{"formula": "(001) surface of aminated monoclinic HfO2 with bridge-bonded NH2 (3.8 nm⁻²) and bridge-bonded OH (3.8 nm⁻²)", "case": "recoil ejection of O from the surface, PKA: O with 3 O–Hf bonds to the surface, depth from topmost atom: 2.63 Å, E_PKA = 12.42 eV, direction: outward normal, cell: 1.06 nm², temperature: 0 K, one trajectory", "xc": "r2SCAN molecular dynamics", "potential energy gained by the system at time 4.45 fs [eV]": 0.81, "potential energy gained by the system at time 9.15 fs [eV]": 2.41, "potential energy gained by the system at time 13.42 fs [eV]": 4.12, "potential energy gained by the system at time 19.33 fs [eV]": 6.23, "potential energy gained by the system at time 26.44 fs [eV]": 7.69, "potential energy gained by the system at time 33.15 fs [eV]": 8.42}